Task: estimate the r²SCAN+rVV10 result for PbBiAsO5 (P-1).
Answer: atomic volume 15.4 Å³/atom

Q: What does r2SCAN give for Ti substituting for Sc in La3ScZn4 (P4/mmm) (1 in 4)?
A: The cell length a is 3.527 Å, the cell length c is 15.26 Å, the average nearest-neighbor distance at the 8-coordinate dopant site is 2.696 Å and the per-atom volume change ΔV/V<sub>0</sub> is -1.740 %.

Task: estimate the SCAN result for Ag substituting for Ti in TiCr2 (Fd-3m) (12.5% Ag).
Answer: mean density of states in a window of roughly ±0.4 eV centred on E<sub>F</sub> 0.822 states/eV per atom

Q: What does PBEsol give for orthorhombic Sr<sub>4</sub>FeSbO<sub>8</sub> (Cmmm, orthorhombic) (remark: not the ground state)?
A: The maximum atom-resolved spin moment is 3.843 μB.

Task: estimate the LDA result for MgZn2Se3 (I-4m2).
Answer: computed minimum direct energy gap 1.387 eV

Task: estimate the HSE06+D3(BJ) result for a neutral missing C atom (v<sub>C</sub>) (site 4 of 5) in triclinic MgC<sub>5</sub>P<sub>2</sub>H<sub>16</sub>O<sub>9</sub>Cl<sub>2</sub> (P-1, triclinic) (70-atom cell, from the pure elements) (remark: doubtful: it includes the strain energy of another functional's geometry).
Answer: ΔE<sub>f</sub> -0.46 eV

Task: estimate the LDA result for lacroixite (NaAlPO4F).
Answer: computed largest eigenvalue gap in the neighborhood of the Fermi level 5.597 eV and computed E<sub>gap</sub> (HOMO-LUMO) 5.597 eV

Q: What does WC give for K2NaGa3Te6 (C2/m)?
A: The enthalpy of formation is -0.52 eV atom⁻¹.

Task: estimate the rVV10 result for TiPt3Te8 (P-3m1).
Answer: mean density of states in a window of roughly ±0.4 eV centred on E<sub>F</sub> 0.549 states/eV per atom

Q: What does PET-OMat-S (machine-learned potential) give for a neutral missing Hf atom (v<sub>Hf</sub>) in cubic NaAg<sub>3</sub>HfS<sub>4</sub> (P-43m, cubic) (36-atom cell, from the pure elements)?
A: The ΔE<sub>f</sub> is 7.65 eV.

Q: What does r2SCAN give for a Sn dopant on a Si site (Sn<sub>Si</sub>) in tetragonal MgLaRhSi<sub>2</sub> (I-4m2, tetragonal) (1 in 10)?
A: The substitution energy E<sub>sub</sub> is 0.51 eV.

Q: What does PBEsol+DMFT give for the hexagonal Sr<sub>3</sub>MnN<sub>3</sub> (0001) surface (P6<sub>3</sub>/m, hexagonal) (5.2 Å film)?
A: The maximum dynamically screened moment of a d shell in the paramagnetic state is 1.267 μB, the maximum equal-time d-shell moment is 2.080 μB and the ratio of the quasiparticle effective mass to the band mass is 1.965.

Q: What does PET-OMat-S (machine-learned potential) give for tetragonal U<sub>2</sub>Sb<sub>2</sub>BiAs (P-4m2, tetragonal)?
A: The atomic volume is 26.4 Å³/atom.

Q: What does r2SCAN give for the (001) surface of Ag2PO4 (Fddd) (8.9 Å film)?
A: The surface formation energy is 0.71 J m-2.

Q: What does PET-MAD-S 1.6 (machine-learned potential) give for monoclinic NbPtAg<sub>4</sub> (P2/m, monoclinic)?
A: The atomic volume is 17.1 Å³/atom.

Q: What does HSE06 give for a S dopant on an O site (S<sub>O</sub>) (site 4 of 6) in triclinic P<sub>2</sub>WO<sub>8</sub> (P-1, triclinic) (1 in 32) (remark: doubtful: it includes the strain energy of another functional's geometry)?
A: The substitution energy E<sub>sub</sub> is 3.75 eV.